DFT results

Within PBEsol ΔSCF on r2SCAN+rVV10 geometries, a surface Zn atom (bonded to 5 O; 1.1 Å below the adsorbate-free surface's top heavy atom) beside intact adsorbed N2H4 on hydroxylated w-ZnO(0001) with a bridging OH coverage of 5.6 nm⁻² (0.92 nm⁻² coverage) (remark: the slab has an unscreened polarization field; the slab's own field lowers the top's lines by roughly 0.2 eV against the substrate's; its calibration, in a metal, may not carry over; a bond of the surface opens) is found to have a BE(Zn 2p3/2) relative to E_vac of the surface prior to adsorption (single-line experimental calibration) of 1024.17 eV.